Calculated properties

With optB88-vdW on rev-vdW-DF2 geometries, we obtain for an ordered monolayer of the carboxylic acid C11H5F17O2 (R-COOH → RCOO* + ½ H2, R = 1H,1H,2H,2H-perfluorodecyl) on unmodified copper (100) (3.16 molecules per nm², 1 per cell) (remark: not checked against measurements) a monolayer formation energy per molecule from the uncoated substrate and the vapor (negative values favorable) of -1.98 eV.